First-principles data

Crystal & Space group & Case & Functional & Remark & Result \\
\hline
Pt$_{2}$RhTi$_{3}$ & P4/mmm, #123 & - & HSE06 & - & volume per atom 15.0 Å^3/atom \\
CuPdLa$_{2}$O$_{6}$ & - & thin film exposing the (11$\bar{2}$0) face, ~8 Å thick, outermost O replaced by Se & PBEsol & - & average DOS within approximately ±0.2 eV of the Fermi level 0.432 states/eV per atom \\
Sc10Ga3Sb3 & P-62m & neutral Sb interstitial, 32-atom cell, from the pure elements & HSE06 & doubtful: it includes the strain energy of another functional's geometry & E$_{f}$ -0.58 eV \\
Au$_{6}$RhZr$_{2}$ & C2/m, #12 & - & r²SCAN+rVV10 & doubtful: it includes the strain energy of another functional's geometry & formation energy per atom -0.49 eV atom⁻¹ \\
Ni6In2N & Fm-3m & (111) surface, 13.0 Å film & LDA & - & average DOS within approximately ±0.2 eV of the Fermi level 0.781 states/eV per atom \\
Na2Tl3Br5 & - & (100) film, about 13 Å thick (on the ordered crystal's own axes), with In for the outermost Tl & PBEsol & - & electron affinity χ 3.32 eV \\
SnAg$_{6}$Sr$_{2}$ & P$\bar{3}$m1, #164 & - & HSE06 & - & average DOS within approximately ±0.2 eV of the Fermi level 0.388 states/eV per atom \\
Ni$_{5}$CoFe$_{6}$ & P4/mmm, #123 & Pt at the Co position (PtCo), sublattice concentration 1/4 & PBEsol & - & lattice parameter a 3.515 angstrom; unit-cell edge length c 10.58 angstrom; mean dopant-site bond length (CN = 12) 2.538 angstrom; ΔV/V (per-atom volumes) 1.238 % \\
copper(II) carbodiimide (CuCN$_{2}$) & Cmcm, #63 & - & r²SCAN & - & calculated E$_{g}$ 0.00 eV \\
VMnSb$_{2}$O$_{8}$ & Cmmm, #65 & - & SevenNet-l3i5 (machine-learned potential) & - & lowest optical phonon frequency at Γ (imaginary shown as negative) 118.0 1/cm \\
ZnCu$_{6}$Pt$_{5}$ & Immm, #71 & (0 0 1) face, 17.1 Å thick layer & vdW-DF3-opt2 & - & calculated E$_{g}$ 0.00 eV \\
Pd$_{5}$ScTe & P4/mmm, #123 & Br at the Te position (BrTe), sublattice concentration 1/4 & MACE-MPA-0 (machine-learned potential) & - & energy of substitution 1.13 eV \\
Sn$_{3}$Cu$_{2}$AuNi$_{6}$ & I4/mmm, #139 & neutral H in an interstitial position (H$_{i}$), 24-atom supercell, elemental reference states & r²SCAN-L & doubtful: it includes the strain energy of another functional's geometry & E$_{f}$ 0.54 eV \\
CuGd$_{2}$S$_{2}$Te$_{2}$O$_{14}$ & P$\bar{1}$, #2 & neutral vacant O site (VO) (site 1 of 7), 42-atom supercell & DD-RSH-CAM & doubtful & calculated widest band gap in the vicinity of the Fermi level 6.462 eV \\
ordered Ta$_{0.5}$Nb$_{0.5}$W$_{3}$ & Cmmm, #65 & neutral Nb antisite on the Ta site (NbTa), 32-atom supercell, elemental reference states & PBEsol & - & E$_{f}$ 0.11 eV \\
CoScBN & P4/nmm, #129 & - & LDA & - & calculated E$_{g}$ 0.00 eV \\
MgZnSiO4 & C2/m & B substituting for Si, 1 in 4 & r²SCAN & - & calculated widest band gap in the vicinity of the Fermi level 3.818 eV; calculated HOMO-LUMO gap 0.240 eV \\
PtCdAg3 & Cm & - & RPA@r²SCAN & - & excess enthalpy over a mechanical mixture of I4/m PtAg$_{4}$ and I4/m PtCd$_{4}$ -58.23 meV atom⁻¹ \\
Ni$_{3}$Y$_{2}$ & Cmce, #64 & (1 1 0) face, 8.8 Å thick layer & LDA & - & workfunction 3.59 eV \\
Mn2Fe2PdPt5Ni6 & Fmm2 & - & SOGGA11 & doubtful: it includes the strain energy of another functional's geometry & formation energy per atom -0.23 eV atom⁻¹ \\
PbIn$_{9}$Ag$_{2}$ & C2/m, #12 & far configuration & r²SCAN & doubtful: the k-mesh, or the interpolation on it, may be too coarse & pairwise interaction energy ΔE$_{int}$ (positive = repulsive) -0.123 eV \\
ZnCdMgSe$_{3}$ & P3m1, #156 & P at the Se position (PSe) (next to 1 Cd and 3 Mg), sublattice concentration 1/12 & r²SCAN & doubtful: the moment doesn't fit the electron count, so bands are partly filled on this k-mesh & calculated widest band gap in the vicinity of the Fermi level 1.493 eV; calculated HOMO-LUMO gap 0.000 eV \\
TiV3 & Cmcm & (001) surface, 8.4 Å film & HSEsol & - & workfunction 4.68 eV \\
Ba$_{4}$SbTe$_{2}$Br & I4/mmm, #139 & - & r²SCAN & - & formation energy per atom -1.99 eV atom⁻¹ \\
Co$_{6}$Ta$_{2}$B & Fm$\bar{3}$m, #225 & (1 1 1) face, 8.5 Å thick layer & PBEsol & - & avg. NN distance r$_{NN}$ 2.038 angstrom; vertical distance between the film's topmost and bottommost nuclei 6.354 angstrom; minimum nearest-neighbour distance 1.890 angstrom \\
D022 niobium trialuminide & - & (1 0 0) face, 7.6 Å thick layer & r²SCAN & - & workfunction 4.37 eV \\
AgAu$_{2}$SrGe & Imm2, #44 & - & PBEsol & - & average DOS within approximately ±0.2 eV of the Fermi level 0.425 states/eV per atom; Hill shear modulus 15.94 GPa; polycrystalline Young's modulus (Hill) 44.84 GPa; Poisson's ratio (Hill) 0.406; isotropic aggregate V$_{P}$ 3.142 km s⁻¹; polycrystalline transverse sound velocity 1.248 km s⁻¹ \\
BiGaSr & Pnma, #62 & neutral vacant Bi site (VBi), 24-atom supercell, elemental reference states & r²SCAN & - & E$_{f}$ 1.80 eV \\
MgCdZn2O4 & I-4m2 & - & HSEsol & doubtful & directionally averaged hole effective mass (harmonic mean) 0.640 mₑ \\
Cu$_{2}$Hf & P6/mmm, #191 & (10$\bar{1}$1) face, 6.7 Å thick layer & HSEsol & doubtful: it includes the strain energy of another functional's geometry & E$_{surf}$ 1.87 J m-2 \\
niobium(II) sulfide (NbS) & P$\bar{3}$m1, #164 & Au at the Nb position (AuNb), sublattice concentration 1/18 & WC & - & average DOS within approximately ±0.4 eV of the Fermi level 0.559 states/eV per atom \\
Al$_{2}$In$_{2}$NAs$_{3}$ & Amm2, #38 & neutral As antisite on the N site (AsN), 32-atom supercell, elemental reference states & LDA & doubtful: it includes the strain energy of another functional's geometry & E$_{f}$ -0.56 eV \\